compound, case, method, remark, "electronic adsorption energy ΔE_ads, exothermic negative [eV]"
CO on the bare surface of amorphous HfO2, "coverage 0.84 per nm², intact", HSE06-D3//r2SCAN+rVV10, "not checked against measurements; one small patch, and a learned potential made the glass", -0.75
"W(NtBu)2(NMe2)2 adsorbed on fluorinated wurtzite ZnO(10-10), with 11.9 F per nm²", "coverage 0.50 per nm², intact", HSE06-D3//r2SCAN+rVV10, "not checked against measurements; the surface is metastable, as it has a lower form; a bond of the surface opens", -2.21